Crystal & Symmetry & System & Method & Remark & Result \\
\hline
Cu3Ga3S2O4 & P-1 & - & DFT-PBEsol & - & density 5.566 g/cc; average distance from each atom to its closest neighbor 1.932 Å; a 5.431 Å; unit cell dimension b 5.436 Å; unit-cell edge length c 6.383 Å; average distance between O and its 4 nearest neighbours 1.999 Å \\
hexagonal LaCo2(11-20) slab & P6/mmm, hexagonal & d_slab = 3.9 Å & DFT (r2SCAN) & - & total magnetic moment per atom 0.9 μB per atom \\
orthorhombic Y2AuIn8 & Cmmm, orthorhombic & neutral gold-on-yttrium antisite, 33-atom supercell & DFT-PBEsol & - & electronic density of states near the Fermi level (within about 0.4 eV) 0.398 states/eV per atom \\
trigonal In2GaN3(10-10) slab & P-3m1, trigonal & d_slab = 8.3 Å & optB86b-vdW & - & workfunction 5.2 eV \\
monoclinic RhBi4 & C2/m, monoclinic & neutral interstitial nitrogen atom, Rh-rich case, periodic cell with 30 atoms & hybrid DFT (HSE06) & doubtful: it includes the strain energy of another functional's geometry & energy of formation 2.4 eV \\
orthorhombic Zr2Ru3PdSi3(010) slab & Amm2, orthorhombic & d_slab = 21.7 Å & DFT-PBEsol & - & electronic density of states near the Fermi level (within about 0.2 eV) 0.578 states/eV per atom \\
tetragonal Sr2AuAg3Al4 & P-4m2, tetragonal & neutral aluminum vacancy (site 2 of 3), 30-atom supercell, referenced to the pure elements & hybrid DFT (HSE06) & doubtful: it includes the strain energy of another functional's geometry & energy of formation 1.1 eV \\
trigonal CoPtNi2Si5 & P3m1, trigonal & - & MACE-MPA-0 (machine-learned potential) & - & average volume per atom 14 Å3/atom \\
orthorhombic Cu2HgSiS4 & Pmn2_1, orthorhombic & indium substituting for mercury, 1 out of 4 & MACE-MPA-0 (machine-learned potential) & - & substitutional energy -0.5 eV \\
tetragonal Cr2Pd5Pt & I4/mmm, tetragonal & - & DFT (r2SCAN) & not the ground state & E_form -0.2 eV atom⁻¹ \\
orthorhombic ZrInSb2 & Amm2, orthorhombic & neutral zirconium-on-antimony antisite (5-fold site), 24-atom supercell & DFT (r2SCAN) & - & electronic density of states near the Fermi level (within about 0.4 eV) 0.435 states/eV per atom \\
monoclinic La3Pt7Ag2 & C2/m, monoclinic & neutral lanthanum vacancy (16-fold site), 36-atom supercell, referenced to the pure elements & DFT-PBEsol & - & energy of formation 3.0 eV \\
trigonal Ti3TaSn2(10-10) slab & P-3m1, trigonal & d_slab = 4.0 Å & DFT-PBEsol & - & electronic density of states near the Fermi level (within about 0.2 eV) 1.616 states/eV per atom \\
CoCrP2 & P21/m & (010) surface, 6.1 Å film & DFT (r2SCAN) & - & electronic density of states near the Fermi level (within about 0.2 eV) 0.527 states/eV per atom; spin polarization ratio near the Fermi energy -9.25 %; largest on-site spin moment 2.319 μ_B \\
Fe6Co5Ni & - & (10-10) film, roughly 10 Å in thickness, a {211} face of the cubic parent, outermost iron substituted with platinum & BEEF-vdW & - & workfunction 5.1 eV \\
tetragonal LaTa2SiGeC & P4mm, tetragonal & - & hybrid DFT (HSE06) & - & electronic density of states near the Fermi level (within about 0.4 eV) 0.409 states/eV per atom \\
cubic ErAuCu4 & F-43m, cubic & - & hybrid DFT (HSE06) & doubtful: the cells may be in different spin or electronic states, so their differences needn't come from the stated change & electronic density of states near the Fermi level (within about 0.4 eV) 0.980 states/eV per atom; spin polarization ratio near the Fermi energy -59.11 %; largest on-site spin moment 2.937 μ_B \\
MgAu6Zn5 & C2/m & neutral N interstitial, 24-atom cell, from the pure elements & r2SCAN+D3(BJ) & - & energy of formation 2.1 eV \\
IrCoAl2 & - & (110) film, ≈10-Å-thick layer & DFT-PBEsol & - & electronic density of states near the Fermi level (within about 0.2 eV) 0.468 states/eV per atom; largest on-site spin moment 0.000 μ_B \\
tetragonal Co2Ag5Al & P4mm, tetragonal & - & EAM (force field) & - & B0 121 GPa \\
β-Mg2P2O7 & C2/m & - & HLE16 & doubtful & mh* (harmonic average over directions) 3.026 m₀ \\
tetragonal CaY2AlO & P4/mmm, tetragonal & - & DFT-PBEsol & - & average volume per atom 21 Å3/atom \\
monoclinic BaSn2O3(110) slab & C2/c, monoclinic & d_slab = 5.0 Å & hybrid DFT (HSE06) & - & E_vac − E_VBM 5.1 eV \\
hexagonal Ni2Sn & P6_3/mmc, hexagonal & - & SOGGA & - & computed band-gap energy 0.0 eV \\